Simulation summary

Zr3O (P6_322), structure optimized with r2SCAN | PBEsol | ballistic conductance per area (across the (0001) plane): 0.555 ×10¹⁵ S/m² | ballistic conductance per area (across the (10-10) plane): 0.271 ×10¹⁵ S/m² | ballistic conductance per area (across the (11-20) plane): 0.273 ×10¹⁵ S/m² | ballistic conductance per area (across the (10-11) plane): 0.454 ×10¹⁵ S/m²
O at the Σ7 (321)[-111] symmetric tilt grain boundary in bcc W, 1 solute atom per 0.94 nm² | r2SCAN (remark: only its sign was checked against measurements) | Rice-Wang change in the work of separation per solute atom (negative if embrittling) (solute left where the cleavage finds it): -2.46 eV | change in the work of separation per area (solute left where the cleavage finds it): -0.42 J/m²
O2 on S's site in free-standing monolayer 2H-MoS2 | rev-vdW-DF2 (remark: not checked against measurements) | formation energy when neutral (from O2 gas and α-S): -1.92 eV
CuAl2 (copper dialuminide) (I4/mcm), diffusion of interstitial Br | PBEsol on rescaled r2SCAN geometries (remark: not checked against measurements; the small cell strains the interstitial, raising its energy; the small cell strains the saddle, raising its energy; the whole cell distorts at a saddle, so it may depend much on the cell's size; one hop wasn't confirmed by a DFT saddle, so a barrier may be higher) | migration barrier for diffusion along [001] (without zero-point energy): 0.96 eV | migration barrier for diffusion along [001] (with zero-point energy from r2SCAN): 0.94 eV
α-cristobalite SiO2(101) surface with 4.9 single silanol groups per nm², gain peak (mostly the rock of CH3 bonded to N) in the infrared difference spectrum (after less before, reacting groups only, field normal to the surface, 20 cm-1 line width) of the step O-Hf(C5H5)(NMe2)2* → O-HfH(C5H5)(NMe2)* + MeN=CH2 (earlier: HfCp(NMe2)3 binds at O-H and loses NMe2 as HNMe2), 1.6 nm² surface cell | r2SCAN+rVV10 (remark: such values missed their lab check in r2SCAN+rVV10; the product may have lower forms) | harmonic wavenumber: 1286 cm-1
elementary step CH3CCHC(CH2)O* + * → CH2CCHC(CH2)O* + H* on Mo(110) | harmonic transition-state theory on r2SCAN+rVV10//rev-vdW-DF2 (remark: the same calculation in rev-vdW-DF2 missed its lab check on barriers) | log10 of the forward rate constant in s⁻¹ (200 °C): 8.4 | log10 of the forward rate constant in s⁻¹ (300 °C): 9.2 | log10 of the forward rate constant in s⁻¹ (400 °C): 9.8 | log10 of the backward rate constant in s⁻¹ (300 °C, per site at unit coverages): 6.4
a-SiOₓ (x = 1.5, Si44O66 model), reaction Si-O + H2O → Si-OH + H-O of one molecule with one Si-O bond, for one 1.63 Å Si–O bond selected for low product energy, attacked Si coordinated by 4 O, leaving O by 2 Si, Si–O–Si angle 153° | r2SCAN on r2SCAN+rVV10 geometries (remark: the same calculation in r2SCAN+rVV10 missed its lab check on reaction energies; the glass is a bond-switching model) | reaction energy (from the free gas and the empty glass, negative if favourable): -0.25 eV
interstitial H near the interface of pseudomorphic Si0.5Ge0.5 on Si(001), 7.4 Å into the Si0.5Ge0.5 from interface 1, bonded to 1 Ge + 1 Si at charge +1, bonded to 1 Si at charge -1 | TASK (remark: one site in one model; shallow levels aren't counted) | stable charge with the Fermi level at the VBM of Si0.5Ge0.5: 1 e | stable charge with the Fermi level at the CBM of Si0.5Ge0.5: -1 e
zincblende SiGe, diffusion of interstitial Zn, an ordered alloy, path: the lowest for long-range travel, charge +2 | r2SCAN (remark: a rival form or path lies close; not checked against measurements) | migration volume (positive if pressure raises the barrier): 3.7 Å³ | slope of the migration barrier with tensile biaxial strain in the (001) plane: -25 meV/% | slope of the migration barrier with tensile strain under uniaxial stress along [110] (minimum over orientations): -18 meV/% | slope of the migration barrier with tensile strain under uniaxial stress along [110] (maximum over orientations): -7 meV/%
gaseous AlMeI2, name: diiodo(methyl)aluminium | ωB97M-V//ωB97X-D3(BJ) | I 5p share of the orbital emptied by vertical ionization: 99 % | root-mean-square radius of the orbital emptied by vertical ionization: 2.5 Å
low-density amorphous InGaZnO4 (5.24 g/cm³), O atom (bonded to 1 In, 1 Ga and 1 Zn; 3.31 Å from the defect) at an O vacancy holding one H (charge +1; as H on metal; the missing O was bonded to 1 In, 1 Ga and 1 Zn; nearest metals Zn at 1.8 Å, In at 2.0 Å, Ga at 2.8 Å, Zn at 3.0 Å and Zn at 3.3 Å) | r2SCAN (remark: such values missed their lab check; a learned potential made the glass; the structure isn't a minimum in HSE06) | quadrupole coupling C_Q of ¹⁷O: -3.97 MHz | field-gradient asymmetry η: 0.50
gaseous VH4, name: vanadium tetrahydride | ωB97X-D3(BJ) | V-H distance (center to ligand): 1.630 Å | smallest H-V-H angle: 101 degrees | largest H-V-H angle: 114 degrees
reaction Ru(Me-amd)(CO)2* → Ru(Me-amd)(CO)* + CO* on Ru(10-15), Me-amd: N,N'-dimethylacetamidinate | rev-vdW-DF2 (remark: this method puts whole depositions too far uphill) | reaction energy (each species adsorbed separately): -0.17 eV
gaseous Ti(SiH3)Cl3⁻, doublet, anion of: trichloro(silyl)titanium | ωB97X-D3(BJ) | Hirshfeld charge on the Ti atom: 0.21 e | Hirshfeld charge on the silyl ligand: -0.31 e | least positive Hirshfeld charge on one Cl atom: -0.31 e | most positive Hirshfeld charge on one Cl atom: -0.28 e | Hirshfeld spin population on the Ti atom: 0.91 | Hirshfeld spin population on the silyl ligand: 0.01
CH3NC(CH3)NCH2* → CH3NC(CH3)NCH* + H* on Al/Rh-terminated RhAl(110) | rev-vdW-DF2 | C-H distance in the transition state (breaking bond): 1.58 Å | magnitude of the transition state's imaginary frequency (rigid slab): 760 cm-1 | net Bader charge on the adsorbate in the transition state: -0.95 e | zero-point correction to the forward barrier: -0.15 eV
Zn and Hf co-doped wurtzite GaN (8.33% and 8.33% of cation sites, respectively), zero stress, single Ga40Zn4Hf4N48 SQS, homogeneous polarization switching via the nonpolar h-BN-like phase | r2SCAN+rVV10 | volume per cation site (at the transition state): 22.78 Å³ | c/a ratio (at the transition state): 1.409 | calculated band gap (at the transition state): 1.7 eV